Computed values

According to transition-state theory on optB88-vdW//r²SCAN+rVV10 (no better than guessing on published processes), the initial uptake of tricarbonyl(trimethylenemethane)ruthenium after the inhibitor trimethoxy(propyl)silane (100 Pa; a layer with a one-molecule gap in each cell wherever it stays) on bare W(110) as against amorphous SiO2 with 4.1 × 10¹⁴ OH/cm² (precursor at 10 Pa) (remark: r2SCAN+rVV10 missed its lab check on sticking probabilities; first steps on ideal surfaces, not a film's selectivity; one patch of a glass that a learned potential made; the reference surface relaxed to a lower form; the slab has a lower form; this approach missed its lab check on selectivity) has a lg of the substrate-to-substrate uptake rate ratio, W(110) divided by SiO2, T = 150 °C of 4.6.